First-principles data

Calculations on CuLiO (I4/mmm) with r²SCAN+U yield a D_calc of 4.25 g/cm3 and an energy above the convex hull of competing phases of -30 meV per atom.
With GGA-PBEsol, we obtain for Cu4Sc3Si4 (Immm) a D_calc of 5.18 g/cm3, an energy above the convex hull of competing phases of -35 meV per atom and a DOS at EF of 0.21 per eV per atom.
Calculations on AsHf3N (Cmcm) with r²SCAN yield a D_calc of 12.97 g/cm3, an energy above the convex hull of competing phases of -18 meV per atom, a cohesive energy per atom of 6.68 eV atom⁻¹ and a DOS at EF of 0.28 per eV per atom.
Calculations on CaO6Pb2Ru (R-3) with r²SCAN yield a D_calc of 7.85 g/cm3, an energy above the convex hull of competing phases of 36 meV per atom, a cohesive energy per atom of 4.70 eV atom⁻¹ and a DOS at EF of 0.20 per eV per atom.
With r²SCAN, we obtain for AgCd2BS4 (Pmn21) a D_calc of 4.75 g/cm3, an energy above the convex hull of competing phases of 22 meV per atom and a cohesive energy per atom of 3.45 eV atom⁻¹.
Calculations on F4MoTl (C2/c) with r²SCAN+U yield a D_calc of 6.33 g/cm3 and an energy above the convex hull of competing phases of -13 meV per atom.
With r²SCAN, we obtain for Rh2TaGa (I4/mmm) a D_calc of 12.93 g/cm3, an energy above the convex hull of competing phases of -49 meV per atom, a cohesive energy per atom of 6.11 eV atom⁻¹ and a DOS at EF of 0.28 per eV per atom.
Calculations on HfIrZn (Cmcm) with r²SCAN yield a D_calc of 14.43 g/cm3, an energy above the convex hull of competing phases of -95 meV per atom, a cohesive energy per atom of 5.81 eV atom⁻¹ and a DOS at EF of 0.34 per eV per atom.
Calculations on AcAu3 (P6_3/mmc) with r²SCAN yield a D_calc of 13.96 g/cm3, an energy above the convex hull of competing phases of 35 meV per atom, a cohesive energy per atom of 4.20 eV atom⁻¹ and a DOS at EF of 0.27 per eV per atom.
Calculations on BeSe (P6_3/mmc) with r²SCAN+rVV10 yield a D_calc of 4.96 g/cm3, an energy above the convex hull of competing phases of 544 meV per atom and a cohesive energy per atom of 3.69 eV atom⁻¹. Measurements on BeSe (F-43m) find a cohesive energy of 725 kJ/mol (heats of formation). Measurements on BeSe (sphalerite, F-43m) find a density of 4.315 g/cm³.
With r²SCAN, we obtain for CrGeLiO4 (P4_122) a D_calc of 4.71 g/cm3, an energy above the convex hull of competing phases of -36 meV per atom and a cohesive energy per atom of 5.11 eV atom⁻¹. In the lab, CrGeLiO4 (spinel, Fd-3m) shows a density of 4.72 g/cm³ (X-ray density).
Calculations on Cu4InSc (F-43m) with r²SCAN yield a D_calc of 7.94 g/cm3, an energy above the convex hull of competing phases of -63 meV per atom and a DOS at EF of 0.07 per eV per atom.
With r²SCAN, we obtain for Ge5Ru3Y2 (Ibam) a D_calc of 8.00 g/cm3, an energy above the convex hull of competing phases of -37 meV per atom, a cohesive energy per atom of 5.33 eV atom⁻¹ and a DOS at EF of 0.15 per eV per atom.
With r²SCAN, we obtain for Hf4MnN2 (Cmcm) a D_calc of 12.84 g/cm3, an energy above the convex hull of competing phases of 62 meV per atom, a cohesive energy per atom of 6.60 eV atom⁻¹ and a DOS at EF of 0.39 per eV per atom.
With r²SCAN+rVV10, we obtain for CdPb3Se4 (Cmmm) a D_calc of 7.95 g/cm3, an energy above the convex hull of competing phases of 38 meV per atom and a cohesive energy per atom of 3.31 eV atom⁻¹.
Calculations on Al2Bi6Ca5 (Pbam) with r²SCAN+rVV10 yield a D_calc of 6.31 g/cm3, an energy above the convex hull of competing phases of -7 meV per atom, a cohesive energy per atom of 3.36 eV atom⁻¹ and a DOS at EF of 0.18 per eV per atom.
Calculations on BaMn2P2 (I4/mmm) with r²SCAN yield a D_calc of 4.82 g/cm3, an energy above the convex hull of competing phases of -225 meV per atom and a cohesive energy per atom of 4.10 eV atom⁻¹.
Calculations on Ag2HgS2Se2Sn (C2) with r²SCAN yield a D_calc of 5.98 g/cm3, an energy above the convex hull of competing phases of 7 meV per atom and a cohesive energy per atom of 2.84 eV atom⁻¹.
Calculations on AcMg4Tl2 (P4_2/mnm) with r²SCAN yield a D_calc of 6.57 g/cm3, an energy above the convex hull of competing phases of 12 meV per atom, a cohesive energy per atom of 2.33 eV atom⁻¹ and a DOS at EF of 0.51 per eV per atom.
With r²SCAN, we obtain for NiO9Os2Sr3 (P-3m1) a D_calc of 7.65 g/cm3, an energy above the convex hull of competing phases of -35 meV per atom and a cohesive energy per atom of 5.52 eV atom⁻¹.
With r²SCAN, we obtain for Ba3In4Pt4 (Immm) a D_calc of 9.84 g/cm3, an energy above the convex hull of competing phases of -23 meV per atom, a cohesive energy per atom of 4.33 eV atom⁻¹ and a DOS at EF of 0.37 per eV per atom.
Calculations on B4CrSm (Pbam) with r²SCAN yield a D_calc of 6.64 g/cm3, an energy above the convex hull of competing phases of -66 meV per atom and a DOS at EF of 0.05 per eV per atom.
With r²SCAN, we obtain for Co4GeTc3 (I4/mmm) a D_calc of 9.98 g/cm3, an energy above the convex hull of competing phases of 156 meV per atom, a cohesive energy per atom of 5.07 eV atom⁻¹ and a DOS at EF of 0.40 per eV per atom.
With r²SCAN, we obtain for carlfriesite (CaO8Te3) a D_calc of 5.65 g/cm3, an energy above the convex hull of competing phases of -29 meV per atom and a cohesive energy per atom of 4.17 eV atom⁻¹. Experiment gives CaO8Te3 (C2/c) a density of 5.699 g/cm³ (carlfriesite, calculated from cell, X-ray).